AgC2N2H4S (P-1), Zn substituting for Ag, 1 in 6
functional: DFT-PBEsol
calculated widest gap near the Fermi level: 1.939 eV
calculated gap between filled and empty levels: 0.302 eV